ScGe2SbTe5 (#156) by rev-vdW-DF2 => electron effective mass 0.25 m_e
PdPtIr2Si4 (#6), -0.8% biaxial strain in the (001) plane by PET-MAD-S 1.6 (machine-learned potential) => energy difference ΔE with respect to the unstrained lattice 1.923 meV per atom, average in-plane stress (tensile positive) -2.663 GPa
zirconium molybdate (#164), +0.75% biaxial strain in the (0001) plane by rSCAN => calculated smallest direct gap 3.555 eV
body-centered tetragonal indium, at 8 GPa by DFT (PBE) => calculated electronic band gap 0.00 eV; vs observed: In (I4/mmm) at ambient pressure: band gap = 0 eV (a metal, no gap)
FeZr6Te2 (#189) by RPBE => V/N 21.7 A^3/atom
ordered Sc0.6In0.4N (#166), -1% uniaxial strain along [0001] by DFT (PBEsol) => lattice parameter along the a axis 3.228 Å, unit-cell edge length c 38.79 Å, calculated density 6.183 g cm⁻³, average nearest-neighbor distance 2.258 Å, minimum first-shell distance around In 2.301 Å, longest In bond length in the first coordination shell 2.303 Å
ordered W0.6Mo0.4Si2 (#12) by r2SCAN meta-GGA => calculated electronic band gap 0.00 eV
ordered InP0.75As0.25 (#166), -1.6% biaxial strain in the (10-10) plane by DFT (PBEsol) => lattice parameter along the a axis 3.921 Å, unit-cell edge length c 37.66 Å, calculated density 6.333 g cm⁻³, average nearest-neighbor distance 2.714 Å, minimum first-shell distance around P 2.697 Å, longest P bond length in the first coordination shell 2.777 Å
ZrCu (#8), -2.4% biaxial strain in the (100) plane by MACE-MPA-0 (machine-learned potential) => energy difference ΔE with respect to the unstrained lattice 4.693 meV per atom, average in-plane stress (tensile positive) -1.891 GPa
ordered Hf0.75Zr0.25N (#44), +1% uniaxial strain along [010] by r2SCAN meta-GGA => V/N 11.7 A^3/atom
β-Pd3Mg by r2SCAN meta-GGA (remark: doubtful) => average electron speed at the Fermi level 3.747 10⁵ m/s
NbTaZrN3 (#44), +2.4% biaxial strain in the (001) plane, other dimensions held by PET-OMAD-S (machine-learned potential) => energy difference ΔE with respect to the unstrained lattice 22.96 meV per atom, average in-plane stress (tensile positive) 13.49 GPa